Calculated properties

ruthenium aluminide [Pm-3m], [011]-oriented step edge on the aluminum-terminated (100) face, unreconstructed, one layer high, from the vicinal (6 -1 1) surface with terraces 12.6 Å wide, second lowest-energy edge termination in PBEsol at midway chemical potentials, whose least coordinated atom is Al with 4 neighbours, with 1 more Al atom per period than the crystal and its terraces would have by PBEsol → drop in ledge energy per repeat length on geometry optimization -57 meV, additional missing neighbours per period along the step compared with the terraces (within 3.09 Å) 12, unit cell length along the step edge 4.21 Å, h_step 2.98 Å
TiN [Fm-3m], step along [010] on the (100) surface, unreconstructed, one layer high, from the vicinal (201) surface with terraces 4.2 Å wide by PBEsol → drop in ledge energy per repeat length on geometry optimization 349 meV, additional missing neighbours per period along the step compared with the terraces (within 2.53 Å) 2, unit cell length along the step edge 4.21 Å, h_step 2.11 Å